First-principles data

| Compound | Space group | Case | Method | Remark | Result |
|---|---|---|---|---|---|
| orthorhombic Pd₃Ag | Cmmm | - | v2-sregTM | - | density of states within about 0.4 eV of the Fermi energy 1.079 states/eV per atom |
| rhombohedral Y₈As₃PS₃ | R-3m | neutral interstitial P (Pᵢ), 30 atoms per supercell, pure elements as reference | LDA | doubtful: it includes the strain energy of another functional's geometry | E_form -4.0 eV |